DFT results

Crystal	Symmetry	Case	Method	Result
bismuth tetroxide	C2/c	Bi-site Zr (Zr(Bi)) (6-fold site), site fraction 1/12	DFT (r2SCAN)	lattice constant a 12.38 Å; lattice constant b 5.193 Å; lattice constant c 5.567 Å; mean distance from the doped site to its 6 nearest neighbours 2.108 Å; change in volume per atom -0.941 %
Sc3Fe7Ga2	C2/m	-	PBEsol+DMFT	largest lasting moment of a d shell in the paramagnet 1.250 μB; largest instantaneous moment of a d shell 2.130 μB